{"compound": "Al", "space_group": "Fm-3m", "system": "biaxial tension, εxx = εyy, σzz = 0, z ⊥ (110)", "method": "r²SCAN", "Al–Al distance for the most elongated neighbor pair under 10% biaxial strain [Å]": 3.102, "Al–Al distance for the most elongated neighbor pair under 12% biaxial strain [Å]": 3.158}